Calculations on PdBaSi [P2₁3, No. 198] with RPBE yield a RPBE adsorption energy of H of -0.38 eV, a RPBE adsorption energy of S of -2.232 eV and a hydrogen adsorption energy minus sulfur adsorption energy calculated with the RPBE functional of 1.85 eV.
Calculations on a (116)-oriented CdPt₂ surface [I4₁/amd, No. 141] with RPBE yield a RPBE adsorption energy of H of -0.43 eV.
Calculations on the (0001) surface of Cs2Pd2Hg [R-3m] with RPBE yield a RPBE adsorption energy of H of 0.14 eV.
Calculations on the (151) surface of ScZn2Ge2 [Cmcm] with RPBE yield a RPBE adsorption energy of H of 0.08 eV, a RPBE adsorption energy of Cl of -1.63 eV and a hydrogen adsorption energy minus chlorine adsorption energy calculated with the RPBE functional of 1.71 eV.
Calculations on the (100) surface of Hf [Fm-3m] with RPBE yield a RPBE adsorption energy of H of -0.60 eV, a RPBE adsorption energy of S of -3.49 eV and a hydrogen adsorption energy minus sulfur adsorption energy calculated with the RPBE functional of 2.88 eV.
Calculations on the (111) surface of Pd [Fm-3m] with RPBE yield a RPBE adsorption energy of H of -0.42 eV, a RPBE adsorption energy of O of 1.36 eV and a hydrogen adsorption energy minus oxygen adsorption energy calculated with the RPBE functional of -1.78 eV.
With RPBE, we obtain for a (102)-oriented stannite-type GaZn₂CuSe₄ surface a RPBE adsorption energy of H of 0.47 eV.
Calculations on the (0001) surface of Ba3Pt [R-3] with RPBE yield a RPBE adsorption energy of H of -0.299 eV.
Calculations on a (10-10)-oriented Co₅Ba₅O₁₄ surface [P-3m1, No. 164] with RPBE yield a RPBE adsorption energy of H of -1.44 eV, a ΔE_CH₃* (RPBE) of -0.05 eV and a RPBE-calculated ΔE_ads(H) − ΔE_ads(CH₃) of -1.39 eV.
With RPBE, we obtain for a (001)-oriented Ni₃Dy₄Ge surface [Pmm2, No. 25] a RPBE adsorption energy of H of -0.49 eV.
With RPBE, we obtain for the (0001) surface of Mg7Ga [P-6m2] a RPBE adsorption energy of H of -0.08 eV.
Calculations on the (001) surface of SrMg4Ag [Pmma] with RPBE yield a RPBE adsorption energy of H of -0.49 eV.
Calculations on the (111) surface of Mn3Ni12Sb [Im-3m] (slab: large) with RPBE yield a RPBE adsorption energy of H of -0.645 eV, a ΔE_CO* (RPBE) of -1.86 eV and a RPBE-calculated ΔE_ads(H) − ΔE_ads(CO) of 1.22 eV.
With RPBE, we obtain for a (01-18)-oriented Mg₆YPr surface [R-3m, No. 166] a RPBE adsorption energy of H of -0.47 eV.
Calculations on a (010)-oriented FeTiB₃ surface [Cmcm, No. 63] with RPBE yield a RPBE adsorption energy of H of -0.21 eV, a ΔE_OH* (RPBE) of 0.04 eV and a RPBE-calculated ΔE_ads(H) − ΔE_ads(OH) of -0.24 eV.
With RPBE, we obtain for a (100)-oriented skutterudite RuSb₃ surface (slab: large) a RPBE adsorption energy of H of 0.02 eV.